Simulation summary

CaAgAsS4 (space group C2); HSE06 (remark: doubtful: the cells may differ in a second way, such as a distortion that only some of them made, so their differences needn't come from the stated change); calculated band gap: 2.0 eV